{"formula": "CuHg2AlTe4", "sg": "Pmn21, orthorhombic", "xc": "PET-OMAD-S+D3(BJ) (machine-learned potential)", "lowest zone-center optical phonon frequency (negative if imaginary) [cm^-1]": 13.74}
{"formula": "C4H6O2", "sg": "Fdd2, orthorhombic", "xc": "HSE06+BSE", "Eb (lowest direct exciton) [eV]": 2.649, "optical gap (lowest bright exciton) [eV]": 5.102, "BSE refractive index at 589 nm": 1.609}
{"formula": "Pb6SiS8", "sg": "F-43m", "xc": "PBEsol", "mean atomic volume [Å³/atom]": 33}
{"formula": "CO2", "sg": "Pnma", "xc": "r2SCAN+rVV10", "calculated direct gap Eg,dir [eV]": 7.239}
{"formula": "InAlWS6", "sg": "P-31c, trigonal", "xc": "PBEsol", "DOS near EF (about ±0.4 eV) [states/eV per atom]": 0.317}
{"formula": "NbW2Al5", "sg": "P4/mmm, tetragonal", "xc": "optB88-vdW", "DOS near EF (about ±0.2 eV) [states/eV per atom]": 0.742}
{"formula": "BaAl2Ga2O7", "sg": "P63/m, hexagonal", "case": "at 4.5 GPa", "xc": "PET-OMAD-S (machine-learned potential)", "mean atomic volume [Å³/atom]": 12}
{"formula": "NbPt", "sg": "Pm-3m, cubic", "xc": "r²SCAN", "formation energy per atom [eV/atom]": -0.3}
{"formula": "manganese sulfide", "sg": "P63mc, hexagonal", "case": "on the lattice of MgS", "xc": "HSE12s", "highest spin moment of any atom [Bohr magnetons]": 4.598, "observed": "unstrained MnS (wurtzite, P63mc): ordered moment 5 μB (for Mn)"}
{"formula": "NbMo8", "sg": "I4/mmm, tetragonal", "xc": "r²SCAN", "density ρ [g cm⁻³]": 9.977, "mean nearest-neighbour distance [Å]": 2.719, "lattice parameter a [Å]": 9.510, "c-axis length [Å]": 3.167, "average distance from the Mo site to its 8 nearest neighbors [Å]": 2.741}
{"formula": "CrV3C2N2", "sg": "P-6m2, hexagonal", "xc": "PBEsol", "589 nm reflectivity [%]": 51.44, "RI at 589 nm": 3.031, "589 nm extinction coefficient": 2.953, "RI at 193 nm": 2.236, "193 nm extinction coefficient": 2.101}
{"formula": "Zn2SnAs3", "sg": "Cm, monoclinic", "case": "Cm order", "xc": "MACE-MPA-0 (machine-learned potential)", "mean atomic volume [Å³/atom]": 25}
{"formula": "ThCr2Si2-type BaPd2As2", "sg": "I4/mmm, tetragonal", "case": "at 1.5 GPa", "xc": "OFR2", "DOS near EF (about ±0.2 eV) [states/eV per atom]": 0.440}
{"formula": "C6H22Br4N2Sn", "sg": "P-1, triclinic", "xc": "rVV10", "lowest zone-center optical phonon frequency (negative if imaginary) [cm^-1]": 36.26}
{"formula": "ZnCd4S4Se", "sg": "P1", "case": "-0.5% uniaxial strain along [010]", "xc": "Stillinger-Weber (force field)", "E_strain [meV per atom]": 0.182, "σ (uniaxial, tension positive) [GPa]": -0.447}
{"formula": "Cd2Fe3Ge", "sg": "R-3m, rhombohedral", "xc": "PET-OMat-S (machine-learned potential)", "formation energy per atom [eV/atom]": 0.1}
{"formula": "Fr2Bi3", "sg": "Fmmm, orthorhombic", "xc": "HSE06", "calculated energy gap [eV]": 0.0}
{"formula": "CdZnSSe", "sg": "R3m", "xc": "LDA", "mean atomic volume [Å³/atom]": 23}
{"formula": "CsNa2NbO4", "sg": "I-42m", "xc": "PBEsol", "electron effective mass [m_0]": 0.61}
{"formula": "SbAlPAs", "sg": "R3m", "xc": "HSE06", "DOS near EF (about ±0.2 eV) [states/eV per atom]": 0.247, "average vF [10⁵ m/s]": 12.39}
{"formula": "CdTiO3", "sg": "Pnma", "xc": "HSE06", "photon energy at which the absorption coefficient reaches 10 μm⁻¹ [eV]": 4.049, "589 nm reflectivity [%]": 17.49, "RI at 589 nm": 2.438, "589 nm extinction coefficient": 0.000, "RI at 193 nm": 1.816, "193 nm extinction coefficient": 1.167}
{"formula": "Sc3InAl2N6", "sg": "Amm2", "case": "-2.4% uniaxial strain along [010]", "xc": "PBEsol", "calculated direct gap Eg,dir [eV]": 0.682}
{"formula": "Li2AlBSe4", "sg": "I-4, tetragonal", "xc": "PBEsol", "density ρ [g cm⁻³]": 3.763, "mean nearest-neighbour distance [Å]": 2.229, "lattice parameter a [Å]": 5.773, "c-axis length [Å]": 9.733, "average distance from the Li site to its 4 nearest neighbors [Å]": 2.547}
{"formula": "Cr7Pb", "sg": "I4/mmm", "case": "on the lattice of Cr7Ga", "xc": "PBEsol", "remark": "doubtful", "shear sound speed (polycrystalline) [km s⁻¹]": 3.284, "Debye temperature from elastic constants [K]": 483.4}
{"formula": "GeBi2S2Te2", "sg": "Pmm2, orthorhombic", "xc": "PBEsol", "formation energy per atom [eV/atom]": -0.1}
{"formula": "Ti2N2BrI", "sg": "Pmm2, orthorhombic", "xc": "rev-vdW-DF2", "mean atomic volume [Å³/atom]": 20}
{"formula": "Heusler MnFe2Si", "case": "+3% biaxial strain in the (001) plane, other dimensions held", "xc": "MACE-MPA-0 (machine-learned potential)", "E_strain [meV per atom]": 23.86, "mean in-plane stress σ∥ (positive = tensile) [GPa]": 10.91}
{"formula": "TaRh2Al", "sg": "P4/mmm, tetragonal", "case": "-2% uniaxial strain along [110]", "xc": "optB88-vdW", "DOS near EF (about ±0.2 eV) [states/eV per atom]": 0.498, "average vF [10⁵ m/s]": 6.027}
{"formula": "InSbSe3", "sg": "P3m1, trigonal", "xc": "r2SCAN+SOC", "remark": "doubtful: it includes the strain energy of another functional's geometry", "formation energy per atom [eV/atom]": -0.5}
{"formula": "Pb2Zn4SSe5", "sg": "Cm", "xc": "HSE06", "calculated energy gap [eV]": 1.9}
{"formula": "CoNi4Al5", "sg": "P3m1", "case": "-1.2% biaxial strain in the (0001) plane", "xc": "EAM (force field)", "remark": "doubtful: it relaxed to a cell whose proportions differ from the given one's by over 8%", "E_strain [meV per atom]": 1.685, "mean in-plane stress σ∥ (positive = tensile) [GPa]": -1.664}
{"formula": "RbYbSe2", "sg": "R-3m, rhombohedral", "case": "-1% biaxial strain in the (0001) plane", "xc": "CAM-B3LYP", "remark": "4f levels left out", "calculated direct gap Eg,dir [eV]": 6.194}